First-principles data

- trigonal Sc3Si5 (space group P31m), Si_Sc (q = 0) center, 24-atom host supercell, Sc-rich regime: AM05 (remark: doubtful: it includes the strain energy of another functional's geometry) defect formation energy 4.6 eV
- baddeleyite (zirconium dioxide), Sr_Zr center, 1-in-8 replacement: DFT-PBEsol lattice constant a 5.238 Å, lattice constant b 5.260 Å, lattice constant c 5.409 Å, mean distance from the doped site to its 7 nearest neighbours 2.442 Å, change in volume per atom 5.399 %
- hexagonal TaWGe (space group P-62m): DFT-HSE06 theoretical band gap 0.0 eV
- monoclinic ordered YSc1.5In1.5N4 (space group C2/m), Pb_Y center, 1-in-4 replacement: DFT-r2SCAN substitution energy 6.8 eV
- trigonal ordered AlP0.25As0.75 (space group P3m1), Si_As center (site 2 of 3), 1-in-12 replacement: WC (remark: doubtful: it includes the strain energy of another functional's geometry) substitution energy 2.0 eV
- cubic cesium hexabromotungstate(IV) (space group Fm-3m), (111) face, 12.2-Å-thick slab: BEEF-vdW (remark: doubtful: it includes the strain energy of another functional's geometry) surface energy 0.1 J/m2
- In2Ga6AsPBi6 (space group Imm2): PET-OMat-S (machine-learned potential) transverse speed of sound in a polycrystal 1.727 km/s, elastic Debye temperature 180.2 K
- tetragonal Ta4Nb4Mo(100) slab (space group I4/mmm), 9.8-Å-thick slab: HSE12 work function 3.5 eV